Simulation summary

- ScHf5C6 (C2/m), Nb_{Hf} (site 1 of 3), substituted fraction x = 1/20: r²SCAN substitution energy 0.14 eV
- BaCuSi2P3 (P21/m), Pb_{Si}, substituted fraction x = 1/8: N12 (remark: doubtful: it includes the strain energy of another functional's geometry) substitution energy 2.07 eV
- Sc2FeRh5B2 (P4/mbm), Zr_{Sc}, substituted fraction x = 1/8: GGA-PBEsol substitution energy 0.29 eV
- Ca2Cr2O5 (Cm), Co_{Cr} (4-fold site), substituted fraction x = 1/8: vdW-DF2 (remark: not the ground state; doubtful: it includes the strain energy of another functional's geometry) substitution energy 1.26 eV
- Ba2CaAu (P4/mmm), Cu_{Au}, substituted fraction x = 1/8: HSE substitution energy 1.45 eV
- Fe2Co3Pt2Ni (C2), B substituting for Ni, 1 in 4: GGA-PBEsol substitution energy 1.24 eV
- V2HfTa2C5 (R3m), B_{C} (next to 3 Hf and 3 Ta), substituted fraction x = 1/20: GGA-PBEsol (remark: doubtful) substitution energy 0.71 eV
- Zr2Ti2NbN5 (R-3m), Sn_{Nb}, substituted fraction x = 1/4: PET-MAD-S 1.6 (machine-learned potential) substitution energy 4.59 eV
- BaCa2Mg (P4/mmm), Zn_{Mg}, substituted fraction x = 1/8: GGA-PBEsol substitution energy -0.14 eV
- ZrMoSi4C6 (Pmm2), Sc_{Zr}, substituted fraction x = 1/4: GGA-PBEsol substitution energy -0.08 eV
- 2H delafossite CuAlO2, In_{Cu}, substituted fraction x = 1/8: PET-OMat-S (machine-learned potential) substitution energy 0.98 eV
- tetragonal Pt2Si, Bi_{Pt}, substituted fraction x = 1/32: MACE-MPA-0 (machine-learned potential) (remark: doubtful) substitution energy 3.17 eV
- Ru3CoAl4 (P4/mmm), Cu_{Co}, substituted fraction x = 1/4: GGA-PBEsol substitution energy 0.36 eV
- Pt3B2 (R-3c), N_{B}, substituted fraction x = 1/16: PET-OMAD-S (machine-learned potential) substitution energy 3.67 eV
- LaRhPdGa2 (I-4m2), Ag_{Pd}, substituted fraction x = 1/5: optB88-vdW substitution energy 1.44 eV
- ScRh2NiB (P4/mmm), Co substituting for Rh, 1 in 12: HSE (remark: doubtful: it includes the strain energy of another functional's geometry) substitution energy 1.79 eV
- CdIn4Sb4S (Cm), Te_{Sb} (site 4 of 4), substituted fraction x = 1/12: TPSS (remark: doubtful: it includes the strain energy of another functional's geometry) substitution energy -0.18 eV
- CdHg4Zn3Te8 (Cm), Sb substituting for Hg (site 1 of 4), 1 in 12: GGA-PBEsol (remark: doubtful) substitution energy 1.43 eV
- Na3CrCl6 (P-31c), Br_{Cl}, substituted fraction x = 1/24: MACE-MPA-0 (machine-learned potential) substitution energy 0.44 eV
- MoIr7 (Fm-3m), Ag_{Ir} (next to 12 Ir), substituted fraction x = 1/28: MACE-MPA-0 (machine-learned potential) substitution energy 1.44 eV
- BaZnIn4 (P21/m), Sr substituting for Ba, 1 in 4: r²SCAN substitution energy 0.19 eV
- rhombohedral Mn5Al8, Ru_{Al} (next to 8 Al and 3 Mn), substituted fraction x = 1/16: r²SCAN+rVV10 (remark: doubtful: it includes the strain energy of another functional's geometry) substitution energy -1.30 eV
- Sc6CrTe2 (P-62m), S_{Te}, substituted fraction x = 1/6: r²SCAN+SOC (remark: doubtful: it includes the strain energy of another functional's geometry) substitution energy -0.51 eV
- Na2CaPbCl6 (R3), Br substituting for Cl (site 2 of 2), 1 in 18: r²SCAN+rVV10 substitution energy 0.38 eV